bond scission in a free Cr(CO)5(PH3) molecule to form Cr(CO)4(PH3) and CO by ωB97M-V//ωB97X-D3(BJ) (remark: not checked against measurements) => ΔE_diss(0 K) 1.66 eV
gas-phase dissociation ScH(iPr)2 → Sc(iPr)2 + H by r2SCAN-D4//ωB97X-D3(BJ) (remark: not checked against measurements) => ΔE_diss(0 K) 3.20 eV
gas-phase dissociation Se(NH2)(NHtBu) → Se(NH2) + NHtBu by r2SCAN-D4//ωB97X-D3(BJ) (remark: not checked against measurements) => ΔE_diss(0 K) 1.98 eV
gas-phase dissociation MnCp(CO)2(PH3) → MnCp(CO)2 + PH3 by ωB97M-V//ωB97X-D3(BJ) (remark: not checked against measurements; the double hybrid and the other functionals disagree; a ground state's spin is unsure) => ΔE_diss(0 K) 1.35 eV
the gas-phase dissociation MnCp(C2H4)(CO)2 → MnCp(C2H4)(CO) + CO by r2SCAN-D4//ωB97X-D3(BJ) (remark: not checked against measurements; the double hybrid and the other functionals disagree; a ground state's spin is unsure) => ΔE_diss(0 K) 1.89 eV
the gas-phase dissociation WOCl4(thf) → WOCl4 + THF, thf: tetrahydrofuran by r2SCAN-D4//ωB97X-D3(BJ) (remark: not checked against measurements) => ΔE_diss(0 K) 0.84 eV
gas-phase dissociation Sn(dmae)2 → Sn(dmae) + dmae, dmae: 2-dimethylaminoethoxo by PBE0-D3(BJ)//ωB97X-D3(BJ) (remark: not checked against measurements) => ΔE_diss(0 K) 3.74 eV
the gas-phase dissociation VEtCl3 → VCl3 + C2H5 by CCSD(T)//ωB97X-D3(BJ) (remark: not checked against measurements; some of this molecule's thresholds have a large triples correction) => ΔE_diss(0 K) 1.90 eV
gas-phase dissociation MnCp(C2Me2)(CO) → MnCp(CO) + MeC≡CMe, C2Me2: 2-butyne by PBE0-D3(BJ)//ωB97X-D3(BJ) (remark: not checked against measurements; a ground state's spin is unsure) => ΔE_diss(0 K) 1.02 eV
gas-phase dissociation HiPr-fmd → (CH3)2CHNCHNH + iPr, parent molecule: N,N'-diisopropylformamidine by CCSD(T)//ωB97X-D3(BJ) (remark: not checked against measurements) => ΔE_diss(0 K) 3.47 eV
the gas-phase dissociation RhCp(N2) → RhCp + N2 by CCSD(T)//ωB97X-D3(BJ) (remark: not checked against measurements; some of this molecule's thresholds have a large triples correction; a ground state's spin is unsure) => ΔE_diss(0 K) 0.86 eV
gas-phase dissociation MnCp(CO)(PF3) → MnCp(PF3) + CO by r2SCAN-D4//ωB97X-D3(BJ) (remark: not checked against measurements; a ground state's spin is unsure) => ΔE_diss(0 K) 1.79 eV
the gas-phase dissociation TaEtCl3 → TaEtCl2 + Cl by CCSD(T)//ωB97X-D3(BJ) (remark: not checked against measurements; a ground state's spin is unsure) => ΔE_diss(0 K) 4.63 eV
the gas-phase dissociation SePhCl → SeCl + Ph by ωB97M-V//ωB97X-D3(BJ) (remark: not checked against measurements) => ΔE_diss(0 K) 3.09 eV
the gas-phase dissociation GaMe2(iPr-amd) → GaMe2 + iPr-amd, iPr-amd: N,N'-diisopropylacetamidinato by PBE0-D3(BJ)//ωB97X-D3(BJ) (remark: not checked against measurements) => ΔE_diss(0 K) 4.17 eV
gas-phase dissociation Nb(NtBu)Br → Nb(NtBu) + Br by CCSD(T)//ωB97X-D3(BJ) (remark: not checked against measurements; some of this molecule's thresholds have a large triples correction) => ΔE_diss(0 K) 4.12 eV
gas-phase dissociation TiH(iPr)3 → Ti(iPr)3 + H by r2SCAN-D4//ωB97X-D3(BJ) (remark: not checked against measurements) => ΔE_diss(0 K) 2.89 eV
gas-phase dissociation MnCp(CO)2(N2) → MnCp(CO)(N2) + CO by B2GP-PLYP-D3(BJ)//ωB97X-D3(BJ) (remark: not checked against measurements; the double hybrid and the other functionals disagree; a ground state's spin is unsure; spin-contaminated) => ΔE_diss(0 K) 3.09 eV
gas-phase dissociation CoFCl(tmeda) → CoFCl + tmeda, tmeda: tetramethylethylenediamine by ωB97M-V//ωB97X-D3(BJ) (remark: not checked against measurements) => ΔE_diss(0 K) 2.32 eV
bond scission in a free Sb(NCO)3 molecule to form Sb(NCO)2 and NCO by PBE0-D3(BJ)//ωB97X-D3(BJ) (remark: not checked against measurements) => ΔE_diss(0 K) 3.35 eV
gas-phase dissociation Co(NMe2)2 → Co(NMe2) + NMe2 by CCSD(T)//ωB97X-D3(BJ) (remark: not checked against measurements; a ground state's spin is unsure) => ΔE_diss(0 K) 3.15 eV
gas-phase dissociation SbH2(NEt2) → SbH2 + NEt2 by ωB97M-V//ωB97X-D3(BJ) (remark: not checked against measurements) => ΔE_diss(0 K) 1.96 eV
bond scission in a free Cr(C6H6)(CO)2 molecule to form Cr(C6H6)(CO) and CO by r2SCAN-D4//ωB97X-D3(BJ) (remark: not checked against measurements; a ground state's spin is unsure) => ΔE_diss(0 K) 1.88 eV
gas-phase dissociation Se(OiPr)2 → Se(OiPr) + OiPr by CCSD(T)//ωB97X-D3(BJ) (remark: not checked against measurements) => ΔE_diss(0 K) 2.60 eV